DFT results

Formula & Functional & Remark & Result \\
\hline
gas-phase dissociation MoCpCl(CO)3⁺ → MoCl(CO)3⁺ + Cp & ωB97M-V//ωB97X-D3(BJ) & not checked against measurements & dissociation energy at 0 K 4.25 eV \\
the reaction SiF3N(CH3)2* → N(CH3)2* + SiF3* on Si-terminated tetragonal WSi2(112) & RPBE//rev-vdW-DF2 & not checked against measurements & reaction energy (each species adsorbed separately) -1.07 eV \\